DFT results

non-crystalline In–Ga–Zn oxide with [In]:[Ga]:[Zn] = 3:1:2, O atom (bonded to 4 In; 2.57 Å from the defect) at an O vacancy holding two H (charge 0; as two H on metals; the missing O was bonded to 4 In; nearest metals In at 1.9 Å, In at 2.2 Å, In at 2.4 Å, In at 2.4 Å and Ga at 3.4 Å) | LAK on r2SCAN geometries (remark: such values missed their lab check; a learned potential made the glass) | quadrupole coupling C_Q of ¹⁷O -1.59 MHz
non-crystalline In–Ga–Zn oxide with [In]:[Ga]:[Zn] = 1:3:2, O atom (bonded to 2 In and 1 Ga at 1.80 to 2.09 Å), pristine structure from quench run 4 | DFT-r2SCAN (remark: such values missed their lab check; a learned potential made the glass) | quadrupole coupling C_Q of ¹⁷O 4.39 MHz | field-gradient asymmetry η 0.23
non-crystalline In–Ga–Zn oxide with [In]:[Ga]:[Zn] = 1:4:1, O atom (bonded to 4 Ga; to 3 Ga without the defect; 2.08 Å from the defect) at an O vacancy (charge +2; the missing O was bonded to 3 Ga; nearest metals Ga at 1.8 Å, Ga at 2.1 Å, Ga at 2.3 Å, In at 2.8 Å and Ga at 3.3 Å) | DFT-r2SCAN (remark: such values missed their lab check; a learned potential made the glass; includes a lasting rearrangement of the glass) | quadrupole coupling C_Q of ¹⁷O -1.64 MHz | field-gradient asymmetry η 0.74
non-crystalline In–Ga–Zn oxide with [In]:[Ga]:[Zn] = 2:3:1, O atom (bonded to 1 In, 1 Ga and 2 Zn; 3.52 Å from the defect) at interstitial H (charge +1; as a hydroxyl; nearest metals Ga at 2.4 Å, Ga at 2.5 Å, Ga at 2.8 Å, Ga at 2.8 Å and In at 3.2 Å) | LAK on r2SCAN geometries (remark: such values missed their lab check; a learned potential made the glass) | quadrupole coupling C_Q of ¹⁷O 3.02 MHz
non-crystalline In–Ga–Zn oxide with [In]:[Ga]:[Zn] = 2:1:2, O atom (bonded to 2 In and 2 Zn; 3.20 Å from the defect) at an O vacancy holding two H (charge 0; as two H on metals; the missing O was bonded to 2 In and 2 Zn; nearest metals In at 2.2 Å, In at 2.2 Å, Zn at 2.6 Å, Zn at 3.1 Å and In at 3.7 Å) | DFT-r2SCAN (remark: such values missed their lab check; a learned potential made the glass) | quadrupole coupling C_Q of ¹⁷O 2.16 MHz | field-gradient asymmetry η 0.58
non-crystalline In–Ga–Zn oxide with [In]:[Ga]:[Zn] = 3:1:1, O atom (bonded to 2 In, 1 Ga and 1 Zn; 3.69 Å from the defect) at interstitial H (charge -1; as a hydroxyl; nearest metals Zn at 2.3 Å, Zn at 2.4 Å, Ga at 2.5 Å, Ga at 2.6 Å and In at 2.6 Å) | DFT-r2SCAN (remark: such values missed their lab check; a learned potential made the glass; it may ionize in a larger cell; metals trap two of the electrons, and in HSE06 such forms are almost never as stable as charge +1) | quadrupole coupling C_Q of ¹⁷O 3.19 MHz | field-gradient asymmetry η 0.29
amorphous gallium zinc oxide with an atomic Ga:Zn ratio of 1:5, O atom (bonded to 1 Ga and 2 Zn at 1.83 to 1.98 Å) (the lower in coupling of 2 such), pristine structure from quench run 2 | HSE06 on r2SCAN geometries (remark: such values missed their lab check; a learned potential made the glass) | quadrupole coupling C_Q of ¹⁷O -4.60 MHz
amorphous InGaZnO4, O atom (bonded to 1 In, 1 Ga and 2 Zn; 3.44 Å from the defect) at an O vacancy (charge 0; the missing O was bonded to 3 In and 1 Ga; nearest metals In at 1.8 Å, In at 2.0 Å, In at 2.2 Å, Ga at 2.4 Å and Ga at 3.3 Å) | DFT-r2SCAN (remark: such values missed their lab check; a learned potential made the glass) | quadrupole coupling C_Q of ¹⁷O -0.21 MHz | field-gradient asymmetry η 0.82
non-crystalline In–Ga–Zn oxide with [In]:[Ga]:[Zn] = 1:1:4, O atom (bonded to 1 In and 3 Zn; 3.70 Å from the defect) at an O vacancy (charge +2; the missing O was bonded to 1 In and 3 Zn; nearest metals In at 1.6 Å, Zn at 2.5 Å, Zn at 2.5 Å, Zn at 2.7 Å and Ga at 3.0 Å) | DFT-r2SCAN (remark: such values missed their lab check; a learned potential made the glass; the sign means little, as η is near 1) | quadrupole coupling C_Q of ¹⁷O -1.27 MHz | field-gradient asymmetry η 0.99
amorphous gallium zinc oxide with an atomic Ga:Zn ratio of 5:1, O atom (bonded to 2 Ga and 1 Zn; 3.75 Å from the defect) at interstitial H (charge +1; as a hydroxyl; nearest metals Ga at 2.4 Å, Zn at 2.4 Å, Ga at 2.6 Å, Ga at 3.1 Å and Ga at 3.2 Å) | DFT-r2SCAN (remark: such values missed their lab check; a learned potential made the glass) | quadrupole coupling C_Q of ¹⁷O 5.38 MHz | field-gradient asymmetry η 0.56
non-crystalline In–Ga–Zn oxide with [In]:[Ga]:[Zn] = 3:2:1, O atom (bonded to 3 In and 1 Zn; 3.87 Å from the defect) at interstitial H (charge -1; as H on metal; nearest metals In at 1.9 Å, In at 2.0 Å, Ga at 2.8 Å, Ga at 3.0 Å and In at 3.5 Å) | DFT-r2SCAN (remark: such values missed their lab check; a learned potential made the glass; the structure isn't a minimum in HSE06; usually not the lowest form at this charge) | quadrupole coupling C_Q of ¹⁷O 4.12 MHz | field-gradient asymmetry η 0.32
amorphous Ga2O3, O atom (bonded to 3 Ga; 3.38 Å from the defect) at interstitial H (charge +1; as a hydroxyl; nearest metals Ga at 2.3 Å, Ga at 2.3 Å, Ga at 2.8 Å, Ga at 2.8 Å and Ga at 3.2 Å) | LAK on r2SCAN geometries (remark: such values missed their lab check; a learned potential made the glass) | quadrupole coupling C_Q of ¹⁷O 5.53 MHz